Calculated properties

With HSE06, we obtain for hexagonal Li2BaSiO4 (lithium barium orthosilicate) (space group #185) a theoretical direct gap Eg^dir of 6.31 eV and a theoretical Eg (with SOC) of 6.31 eV.